Q: What does ωB97M-V//ωB97X-D3(BJ) give for the unimolecular gas-phase decomposition of In(OAc)₂ to In(OAc) + OAc (remark: not checked against measurements)?
A: The BDE at 0 K is 2.18 eV.

Q: What does PBE0-D3(BJ)//ωB97X-D3(BJ) give for the gas-phase dissociation BH(NEtMe) → B(NEtMe) + H (remark: not checked against measurements)?
A: The BDE at 0 K is 3.13 eV.